First-principles data

low-cristobalite SiO2 (101) facet carrying trimethylsilyloxy groups at 2.4/nm² and OH at 2.4/nm², C atom (in a molecule with no bond to the surface; bonded to 3 C and Hf; one of 2 alike) of intact adsorbed Hf(MeCp)2Me(OMe), areal coverage of 0.61 per square nanometer | HSE06 ΔSCF on r²SCAN+rVV10 geometries (remark: not checked against measurements; one of several forms of this termination) | core-level C 1s binding-energy shift (relative to C bonded to 3 C and Hf in gaseous Hf(MeCp)2Me(OMe)) -0.90 eV